First-principles data

RbIrSbO6 (space group P312) | r²SCAN | effective mass of electrons in the (001) plane 1.5 mₑ | conduction-band effective mass along c 15 mₑ
hexagonal CaPtO₃ (space group P6₃22, hexagonal) | r²SCAN | effective mass of electrons in the (001) plane 6.5 mₑ | conduction-band effective mass along c 1.1 mₑ
monoclinic Ba₂(O₂)F₂ (space group C2/m, monoclinic) | r²SCAN | m_e* at 13° from [101] 0.74 mₑ | electron mass parallel to the b-axis 0.75 mₑ | m_e* at 6° from [10−1] 1.8 mₑ
monoclinic AgSbSe₂ (silver antimony selenide) (space group C2/c, monoclinic) | r²SCAN | electron mass 5° off the a-axis 0.096 mₑ | electron mass parallel to the b-axis 0.25 mₑ | effective electron mass at 5° to the ab-plane normal 1.4 mₑ
orthorhombic TlZnP₃O₉ (space group Pbcm, orthorhombic) | r²SCAN | a-axis electron effective mass 0.53 mₑ | electron mass parallel to the b-axis 1.3 mₑ | conduction-band effective mass along c 3.3 mₑ
NaIn(TeO3)2 (space group Pbca) | r²SCAN | a-axis electron effective mass 0.72 mₑ | electron mass parallel to the b-axis 1.2 mₑ | conduction-band effective mass along c 2.9 mₑ
monoclinic CaFeGe₂O₆ (space group P2₁/c, monoclinic) | r2SCAN+U | effective electron mass at 5° to the ab-plane normal 0.38 mₑ | m_e* perpendicular to that axis 0.42 mₑ
monoclinic FrIBr₆ (space group C2/m, monoclinic) | r2SCAN+rVV10 | effective electron mass at 25° to the ab-plane normal 0.23 mₑ | electron mass parallel to the b-axis 0.31 mₑ | m_e* at 5° from [10−1] 49 mₑ
CuAlBr2Cl2 (space group C2) | r2SCAN+rVV10 | effective electron mass at 16° to the ab-plane normal 0.37 mₑ | electron mass parallel to the b-axis 0.38 mₑ | electron mass 16° off the a-axis 0.41 mₑ
K-dawsonite (potassium aluminum carbonate hydroxide) | r²SCAN | electron mass parallel to the b-axis 0.58 mₑ | conduction-band effective mass along c 0.58 mₑ | a-axis electron effective mass 0.77 mₑ
triclinic C₁₀H₁₃NO₅Rh (space group P-1, triclinic) | r2SCAN+rVV10 | effective electron mass at 26° to the a* axis 3.4 mₑ | electron effective mass along [1−1−1] 12 mₑ | m_e* at 18° from [01−1] 20 mₑ
Sr2Cu2FeAlO7 (space group Ima2) | r2SCAN+U | conduction-band effective mass along c 2.6 mₑ | electron mass parallel to the b-axis 2.8 mₑ
triclinic C₆H₅O₇PSSn₂ (space group P-1, triclinic) | r2SCAN+rVV10 | m_e* at 6° from [1−10] 2.2 mₑ | m_e* at 16° from [10−1] 2.9 mₑ
monoclinic TlRuCl₆ (space group C2/c, monoclinic) | r2SCAN+rVV10 | conduction-band effective mass along c 1.6 mₑ | electron mass parallel to the b-axis 2.5 mₑ | conduction-band effective mass along the bc-plane normal 30 mₑ
monoclinic Cs₂Be₂AsP (space group Cm, monoclinic) | r2SCAN+rVV10 | electron mass parallel to the b-axis 0.46 mₑ | effective electron mass at 15° to the a* axis 0.81 mₑ | effective mass m_n* for electrons 15° away from the c axis 2.8 mₑ
rhombohedral Ac₂MgVO₆ (space group R-3, rhombohedral) | r2SCAN+U | effective mass of electrons in the (001) plane 10 mₑ | conduction-band effective mass along c 5.9 mₑ